Simulation summary

compound	space group	system	theory	remark	Voronoi spin population of the atom [electrons]
monoclinic hafnium oxide	P2$_{1}$/c	defect pair of a substitutional carbon impurity at the oxygen site and a substitutional tungsten impurity at the hafnium site (CO–WHf), charge +1, spin 1/2, on the O site with 4 Hf at a mean 2.20 Å, about C1 symmetry, nucleus: Hf with 6 O at 2.03 to 2.23 Å and 1 C at 2.44 Å, 2.44 Å from the atom with the most spin	PBEsol on HSE06 geometries	this charge is never the stable one	0.045
4H-silicon carbide	-	defect pair of a substitutional boron impurity at the silicon site and a substitutional vanadium impurity at the silicon site, 4H polytype, charge -1, spin 1/2, on the hexagonal site of Si and the quasi-cubic site of Si, about C1 symmetry, nucleus: Si with 4 C at 1.86 to 1.89 Å, 3.09 Å from the atom with the most spin	PBEsol on HSE06 geometries	-	0.012